DFT results

Al3Ga3InP4Sb3 [Cm], +3% biaxial strain in the (001) plane by HSE06 → calculated smallest direct gap 1.026 eV, energy relative to the unstrained cell 16.82 meV/atom, mean in-plane stress, positive in tension 3.551 GPa
Al5NbTi2 [Pmmm] by r²SCAN+rVV10 → volume 15.9 Å³/atom